Simulation summary

Compound & Symmetry & Case & Theory & Result \\
\hline
ordered Si$_{0.5}$Ge$_{0.5}$O$_2$ & Cmmm & - & GW (G₀W₀@PBE) & calculated E$_{gap}$ 5.02 eV \\
ordered In$_{0.5}$Ga$_{0.5}$P$_{0.5}$As$_{0.5}$ & P3m1 & - & PBE0@PBE & calculated E$_{gap}$ 1.74 eV \\
PbAl$_2$HfO$_6$ & P4/mmm & - & DFT-r2SCAN & E$_f$ -2.73 eV per atom \\
Nb$_2$CN & P4/mmm & - & DFT-r2SCAN & density of states within about 0.2 eV of the Fermi energy 0.431 states/eV per atom; mean magnitude of the group velocity on the Fermi surface 7.977 10⁵ m/s \\
NbW$_2$S$_6$ & P$\bar{3}$m1 & at p = 3 GPa & rev-vdW-DF2 & density of states within about 0.2 eV of the Fermi energy 0.454 states/eV per atom \\
Al3GaSb2As2 & Cmm2 & +2.4% biaxial strain in the (001) plane & PET-OMAD-S (machine-learned potential) & E$_{strain}$ 7.683 meV atom⁻¹; avg. in-plane stress (+ = tension) 1.911 GPa \\
Al5GaN6 & P4/mmm & - & DFT (LDA) & electron effective mass 0.51 m_e \\
CaPbTi$_2$O$_6$ & P4mm & - & DFT-HSE06 & calculated E$_{gap}$ 3.24 eV \\